Simulation summary

Ru₂MoZr₃ [P4/mmm, #123]
functional: PET-OMAD-S (machine-learned potential)
energy of formation: -0.41 eV/atom

NbAu₃SeTe₃ [R3m, #160]
functional: MACE-MPA-0 (machine-learned potential)
energy of formation: -0.32 eV/atom

BiZnO₂I [I4mm, #107]
functional: HSE06 hybrid DFT
energy of formation: -1.06 eV/atom

SnAgTi [P6₃/mmc, #194]
functional: MACE-MPA-0 (machine-learned potential)
energy of formation: -0.06 eV/atom

Sn₂TiS₃Se₃ [P3m1, #156]
functional: PET-OMAD-S+D3(BJ) (machine-learned potential)
energy of formation: -0.71 eV/atom

ScAsS [P4/nmm, #129]
functional: r2SCAN meta-GGA
energy of formation: -1.54 eV/atom

BiInTe₂ [R3m, #160]
functional: MACE-MPA-0 (machine-learned potential)
energy of formation: -0.26 eV/atom

CrZr₄ [R3̄m, #166]
functional: MACE-MPA-0 (machine-learned potential)
energy of formation: 0.14 eV/atom

Cs2RbKH4 [P4/mmm]
functional: r2SCAN meta-GGA
energy of formation: -0.24 eV/atom

AlInSi2O7 [C2]
functional: DFT-LDA
remark: doubtful: it includes the strain energy of another functional's geometry
energy of formation: -2.94 eV/atom

ZnBeS₂ [I4̄2d, #122]
functional: r2SCAN meta-GGA
energy of formation: -1.09 eV/atom

Pt₂HfLaGe₂ [P3̄m1, #164]
functional: SevenNet-l3i5 (machine-learned potential)
energy of formation: -1.02 eV/atom

ordered AlSb₀.₇₅As₀.₂₅ [P4̄3m, #215]
functional: PET-OMat-S+D3(BJ) (machine-learned potential)
energy of formation: -0.13 eV/atom

TiSiC2 [P3m1]
functional: DFT-LDA
energy of formation: -0.09 eV/atom

InZnCsBr₄Cl₂ [C2, #5]
functional: DFT (PBEsol)
energy of formation: -1.27 eV/atom

quaternary Heusler SnNiCoMn
functional: MS-PBEl
energy of formation: -0.30 eV/atom